Simulation summary

| Compound | Case | Functional | Remark | VBM energy with the top-side vacuum level set to zero [eV] | CBM energy referenced to the top-surface vacuum level [eV] |
|---|---|---|---|---|---|
| an α-In2Se3-type monolayer of AlInTe3 (Te-Al-Te-In-Te from the bottom) | relaxed from a polar start, fourfold metal below and sixfold above | r2SCAN meta-GGA | not checked against measurements; another form is lower than the polar one | -5.672 | -4.741 |